amorphous SiO2 with 4.1 OH per nm², reaction O-H* + O-BH2* → (O)2BH* + H2 (later ligand exchange; following O-H* + BH3 → O-BH2* + H2; the grafted B is bonded to one O and one OH of the surface), 1.45 nm² cell
functional: transition-state theory on HSE06-D3(BJ)//r2SCAN+rVV10
remark: r2SCAN+rVV10 missed its lab check on barriers; one patch of a glass that a learned potential made
lg(k/s⁻¹) for passage through the transition state at 100 °C: 0.2
lg(k/s⁻¹) for passage through the transition state at 200 °C: 2.9
lg(k/s⁻¹) for passage through the transition state at 300 °C: 4.6
lg(k/s⁻¹) for passage through the transition state at 400 °C: 5.9

β-Si₃N₄(0001) bearing 6.0 NH₂ groups and 6.0 NH groups per nm², reaction N-SiH2(NEt2)* + NH2 → N-SiH(NH2)(NEt2)* + H (ligand's substitution by a radical; following N-H* + SiH2(NEt2)2 → N-SiH2(NEt2)* + HNEt2; the grafted Si is bonded to one NH of the surface), slab model with a 1.50 nm² lateral cell
functional: transition-state theory on HSE06-D3(BJ)//r2SCAN+rVV10 with a ωB97M-V cluster correction
remark: not checked against measurements; a barrierless path may exist; a higher saddle may lie on the way; a lower path may exist; an electron probably moves on adsorption; the surface has already gained unpaired spins
lg(k/s⁻¹), adsorbed state → TS, at 100 °C: 5.9
lg(k/s⁻¹), adsorbed state → TS, at 200 °C: 7.4
lg(k/s⁻¹), adsorbed state → TS, at 300 °C: 8.5
lg(k/s⁻¹), adsorbed state → TS, at 400 °C: 9.2

otherwise H-covered Si(001) with a (2×1) reconstruction, reaction Si3H8(g) → Si3H7* + H* (dissociative adsorption) at neighbouring atoms of two dimers in one row (bare Si and bare Si), slab model with a 2.36 nm² lateral cell
functional: transition-state theory on r2SCAN+rVV10
remark: this method missed its lab check on barriers
lg(k/s⁻¹), adsorbed state → TS, at 800 °C: 12.0
lg(k/s⁻¹), adsorbed state → TS, at 1000 °C: 12.1